Relaxed structures from a DFT study of interstitial H in amorphous In-W oxide (In:W = 5:1)

They can include metastable forms and reference structures, such as a clean host or a free molecule. Learned potentials proposed many of the starting structures, and made any amorphous part.

A periodic cell (HIn50O105W10, charge -1), relaxed in r2SCAN:
166
Lattice="13.115 0 0 0 13.115 0 0 0 13.115" pbc="T T T"
O 8.263 8.049 0.039
O 1.957 5.586 0.097
In 6.905 11.222 0.144
In 1.663 11.911 0.193
O 11.093 10.488 0.3
O 10.682 5.654 0.433
O 5.746 9.378 0.417
O 4.727 4.414 0.52
W 9.541 9.239 0.453
In 12.373 1.543 0.602
O 6.278 2.209 0.554
In 4.601 1.018 0.67
O 12.868 7.48 0.734
O 6.035 6.673 1.043
W 6.306 4.88 1.189
O 5.852 12.537 1.247
O 10.717 13.05 1.214
In 2.799 3.935 1.286
O 0.673 10.354 1.308
O 8.467 10.434 1.412
O 0.368 0.001 1.503
O 3.15 12.699 1.5
In 9.767 4.045 1.571
O 8.472 2.364 1.748
In 1.714 6.943 1.765
O 10.263 8.346 1.789
O 3.316 8.636 1.799
O 1.088 2.772 2.02
O 0.016 5.45 2.101
In 11.993 11.57 2.102
O 11.351 2.539 2.192
O 7.996 5.141 2.231
O 3.792 2.219 2.264
In 11.458 6.731 2.364
In 5.409 8.523 2.434
In 2.004 0.984 2.577
O 2.941 5.512 2.651
In 9.844 1.055 2.803
In 4.841 11.832 2.888
O 5.736 4.309 3.025
In 1.728 9.84 3.066
In 12.757 3.771 3.206
O 6.27 10.297 3.158
O 10.398 10.691 3.319
O 10.74 4.846 3.387
O 1.105 7.936 3.48
In 8.322 10.957 3.477
O 8.211 13.024 3.48
O 11.754 0.015 3.849
O 0.041 10.86 3.907
O 3.263 10.878 3.862
O 5.513 7.14 3.954
In 4.948 2.408 4.054
In 7.214 5.677 4.103
O 4.504 0.336 4.164
O 8.77 7.215 4.317
O 1.401 0.202 4.388
In 4.049 5.531 4.353
O 11.603 7.553 4.352
O 9.555 2.022 4.646
In 11.532 9.674 4.648
O 3.461 3.568 4.957
O 0.152 4.592 5.056
In 0.364 6.804 5.09
In 10.186 3.917 5.228
W 12.879 12.7 5.164
In 8.063 0.73 5.402
In 3.156 12.328 5.405
O 8.073 11.213 5.532
O 6.383 2.232 5.613
O 8.321 4.704 5.553
O 2.369 6.175 5.662
O 5.741 5.44 5.823
W 9.609 7.318 5.902
O 6.568 9.143 5.926
O 4.881 11.287 6.095
O 11.924 11.344 6.082
O 12.604 0.972 6.221
In 1.935 4.122 6.237
O 10.291 8.941 6.189
O 1.3 11.8 6.401
O 10.686 5.989 6.512
In 5.611 7.42 6.484
W 6.549 10.852 6.518
O 0.657 8.383 6.587
O 6.844 12.917 6.854
O 3.343 0.594 7.002
In 6.955 3.988 6.958
O 9.556 0.289 7.091
O 10.619 3.325 7.149
O 8.273 7.303 7.061
O 3.959 8.406 7.279
In 5.341 1.121 7.369
In 0.093 10.218 7.39
In 2.291 7.254 7.539
O 1.078 3.084 7.758
In 12.208 2.244 7.918
O 3.403 5.021 7.893
O 5.248 3.151 7.987
In 1.732 13.051 8.14
O 7.657 2.104 8.186
O 0.645 6.032 8.153
H 11.695 9.555 8.274
O 6.596 10.556 8.275
O 5.918 7.083 8.52
W 8.857 0.846 8.605
In 10.23 4.837 8.587
O 8.073 4.922 8.562
O 13.068 0.641 8.923
O 0.921 11.182 9.037
In 7.827 7.472 9.158
O 5.197 13.026 9.205
W 4.189 4.09 9.273
O 8.974 9.218 9.327
In 4.643 8.534 9.375
O 10.22 1.631 9.474
O 11.979 3.759 9.458
In 0.893 4.367 9.488
In 12.639 7.107 9.479
O 10.597 6.758 9.562
O 2.459 8.008 9.594
O 8.236 12.636 9.634
O 3.839 10.585 9.656
O 3.678 2.448 9.899
In 10.829 9.566 10.045
O 2.674 13.1 10.043
In 7.665 10.648 10.115
O 5.537 4.756 10.214
O 2.827 4.881 10.36
O 6.479 8.909 10.467
O 12.794 8.873 10.497
In 1.765 9.918 10.477
O 10.884 11.559 10.542
W 4.429 12.143 10.511
O 1.219 2.632 10.639
In 7.601 4.354 10.581
In 12.718 12.57 10.563
O 9.735 4.484 10.754
O 0.311 5.91 11.016
O 7.831 6.475 11.044
O 7.598 2.365 11.229
In 11.043 2.83 11.168
W 2.466 1.569 11.263
O 5.96 11.543 11.328
In 2.414 6.668 11.404
O 4.361 7.626 11.613
In 9.867 6.411 11.694
O 4.208 0.447 11.8
O 11.561 0.782 11.839
O 0.42 11.064 11.796
O 10.521 8.453 12.003
O 3.208 11.06 12.049
O 1.21 0.516 12.086
O 8.626 10.681 12.068
In 6.416 7.692 12.184
O 1.822 8.573 12.24
In 10.139 12.304 12.39
O 12.475 3.353 12.631
In 12.849 9.22 12.747
O 8.23 0.197 12.849
O 3.021 2.418 12.769
O 9.689 2.725 12.827
O 7.406 4.435 12.934
In 3.716 9.232 12.918
W 7.956 1.969 12.986
In 12.887 5.344 13.028

A periodic cell (HIn50O105W10, charge -1), relaxed in HSE06:
166
Lattice="13.115 0 0 0 13.115 0 0 0 13.115" pbc="T T T"
O 8.23 8.093 0.035
O 1.967 5.589 0.101
In 6.891 11.2 0.15
In 1.654 11.932 0.177
O 11.087 10.486 0.299
O 10.688 5.659 0.419
W 9.53 9.242 0.44
O 5.731 9.369 0.413
O 6.285 2.127 0.521
In 12.321 1.558 0.614
O 4.745 4.367 0.557
In 4.586 0.999 0.671
O 12.877 7.496 0.739
O 6.027 6.648 0.989
W 6.309 4.879 1.204
O 5.821 12.505 1.235
O 10.706 13.06 1.233
In 2.807 3.928 1.303
O 0.674 10.388 1.302
O 8.467 10.439 1.406
O 0.348 0.029 1.472
O 3.122 12.715 1.491
In 9.759 4.064 1.572
O 8.47 2.388 1.74
In 1.727 6.941 1.756
O 10.236 8.332 1.759
O 3.32 8.643 1.776
O 1.101 2.796 2.065
O 0.005 5.462 2.085
In 11.984 11.588 2.105
O 11.344 2.552 2.213
O 7.993 5.177 2.232
O 3.786 2.2 2.268
In 11.462 6.746 2.347
In 5.392 8.538 2.426
In 1.976 0.987 2.565
O 2.939 5.51 2.65
In 9.819 1.079 2.804
In 4.84 11.836 2.893
O 5.759 4.297 3.025
In 1.72 9.856 3.049
O 6.259 10.299 3.142
In 12.752 3.8 3.202
O 10.393 10.69 3.304
O 10.736 4.851 3.388
O 1.178 7.942 3.471
In 8.321 10.964 3.46
O 8.225 13.02 3.504
O 3.249 10.894 3.833
O 11.767 0.012 3.869
O 5.515 7.11 3.875
O 0.03 10.857 3.888
In 4.925 2.406 4.056
In 7.209 5.704 4.101
O 4.515 0.328 4.172
In 4.052 5.555 4.343
O 11.655 7.585 4.303
O 1.404 0.187 4.375
O 8.757 7.23 4.383
O 9.527 2.03 4.648
In 11.515 9.683 4.633
O 3.477 3.6 4.956
O 0.203 4.64 5.016
In 0.4 6.833 5.056
In 10.148 3.923 5.221
W 12.896 12.686 5.16
In 8.033 0.755 5.395
In 3.17 12.313 5.402
O 8.285 4.69 5.538
O 8.043 11.111 5.508
O 6.361 2.238 5.609
O 2.391 6.199 5.684
O 5.737 5.473 5.825
W 9.602 7.329 5.95
O 6.521 9.082 5.957
O 4.853 11.212 6.09
O 11.948 11.322 6.072
O 12.63 0.937 6.231
In 1.946 4.151 6.219
O 10.335 8.924 6.202
O 1.312 11.788 6.387
O 10.673 5.99 6.484
W 6.529 10.807 6.495
In 5.594 7.386 6.577
O 0.673 8.391 6.568
O 6.779 12.875 6.741
In 6.927 3.969 6.939
O 3.354 0.552 7.011
O 9.529 0.259 7.082
O 10.688 3.351 7.118
O 8.314 7.307 7.148
In 5.343 1.093 7.374
O 3.957 8.37 7.351
In 0.095 10.206 7.378
In 2.259 7.28 7.554
O 1.073 3.142 7.737
In 12.248 2.248 7.909
O 3.432 4.992 7.894
O 5.249 3.119 7.999
In 1.746 12.998 8.142
O 7.639 2.022 8.153
O 0.646 6.068 8.204
O 6.642 10.561 8.247
H 11.718 9.537 8.3
O 8.089 4.803 8.535
W 8.876 0.832 8.599
In 10.231 4.803 8.59
O 5.942 7.096 8.589
O 13.101 0.637 8.922
O 0.938 11.149 9.018
In 7.827 7.564 9.211
O 5.205 12.999 9.213
W 4.192 4.078 9.274
O 10.222 1.648 9.448
In 4.624 8.519 9.424
O 8.995 9.267 9.367
O 11.988 3.741 9.464
In 0.892 4.377 9.488
In 12.623 7.106 9.528
O 10.603 6.721 9.562
O 2.437 8.019 9.617
O 8.257 12.634 9.624
O 3.853 10.58 9.684
O 3.685 2.45 9.917
O 2.695 13.102 10.032
In 10.845 9.612 10.074
In 7.654 10.679 10.123
O 5.542 4.739 10.196
O 2.837 4.894 10.343
O 6.483 8.935 10.484
O 12.77 8.867 10.537
In 1.751 9.917 10.485
W 4.424 12.143 10.516
O 1.247 2.643 10.632
In 7.607 4.359 10.553
O 10.903 11.589 10.566
In 12.722 12.608 10.581
O 9.734 4.484 10.75
O 0.314 5.9 11.037
O 7.839 6.477 11.041
O 7.622 2.389 11.223
In 11.039 2.839 11.175
W 2.471 1.572 11.259
O 5.949 11.558 11.343
In 2.408 6.668 11.407
O 4.357 7.643 11.596
In 9.875 6.401 11.68
O 4.194 0.447 11.8
O 0.42 11.071 11.785
O 11.548 0.796 11.851
O 1.21 0.504 12.035
O 10.479 8.454 11.996
O 8.618 10.709 12.075
O 3.2 11.063 12.054
In 6.407 7.695 12.182
O 1.825 8.575 12.24
In 10.136 12.314 12.406
O 12.472 3.353 12.639
O 8.264 0.238 12.834
O 2.991 2.401 12.774
O 9.699 2.751 12.836
In 12.865 9.238 12.769
In 3.71 9.241 12.909
W 7.962 1.994 12.973
O 7.397 4.383 12.969
In 12.897 5.336 13.036
